First-principles data

formula & system & theory & remark & standard deviation over atoms of the initial-state Zn 1s shift [eV] & lowest initial-state Zn 1s binding-energy shift (relative to their mean) [eV] & highest initial-state Zn 1s binding-energy shift (relative to their mean) [eV] \\
\hline
low-density amorphous InGaZnO$_{4}$ (4.75 g/cm³) & 24 Zn atoms, quenched sample no. 7, free of defects & r²SCAN & not checked against measurements; a learned potential made the glass & 0.35 & -0.64 & 0.81 \\